Simulation summary

Ag5AsSe6 (C2/m) / DFT (r2SCAN) / formation energy per atom: -0.08 eV per atom
CoRhPt₂ (Cmmm, orthorhombic) / DFT (r2SCAN) / formation energy per atom: -0.11 eV per atom
PdZn₃ (Pmmn, orthorhombic) / DFT (r2SCAN) / formation energy per atom: -0.36 eV per atom
Ru₂ZrIn (Fm3̄m, cubic) / DFT (r2SCAN) / formation energy per atom: -0.45 eV per atom
Cs₃PmTm₂S₆ (C2/m, monoclinic) / r2SCAN+rVV10 / formation energy per atom: -2.16 eV per atom
Li₂PbGeO₄ (Pmn2₁, orthorhombic) / DFT (r2SCAN) / formation energy per atom: -1.89 eV per atom
ZnNi₇Fe₁₆O₃₂ (P1, triclinic) / r2SCAN+U / formation energy per atom: -1.61 eV per atom
PrPd2As2 (I4/mmm) / DFT (r2SCAN) / formation energy per atom: -0.94 eV per atom